crystal; symmetry; system; theory; remark; result
In8Te3Se4S; #156; P_Se (site 3 of 4), 1 in 12; SCAN+rVV10; doubtful: the moment doesn't fit the electron count, so bands are partly filled on this k-mesh; "cell spin magnetic moment 0.556 μB; highest spin moment of any atom 0.095 μB"
Hf2CoNiSi2Ge2; #6; -; r2SCAN meta-GGA; -; volume per atom 14.7 Å3/atom